Calculated properties

1. bare Ru(0001), reaction SiH2(NEt2)2 → SiH(NEt2)2* + H* (SiH2(NEt2)2 = bis(diethylamino)silane) at a full inhibitor layer of butanethiol (bound by BuSH → C4H9S* + ½ H2; 5.7 per nm²), less one molecule per cell,, 1.57 nm² cell: r2SCAN+rVV10 (remark: an unconfirmed saddle) reacting Si-H distance at the transition state 2.10 angstrom, reacting H-Ru distance at the transition state 1.63 angstrom